According to r2SCAN, C incorporated on the N sublattice (C_N) (5-fold site) in Ca2NbN3 (Cmc21) (16.7% C doping) has a total magnetization of the cell of 1 μ_B and a maximum site-projected spin moment of 0.477 μ_B.